[r²SCAN] CuInP₂S₆-type CuInP₂Se₆ monolayer, at +4% biaxial strain, relaxed from a polar start, dipole pointing up (remark: the same calculation in r2SCAN+rVV10 missed its lab check): height of the mobile cation above the layer's middle = 1.338 angstrom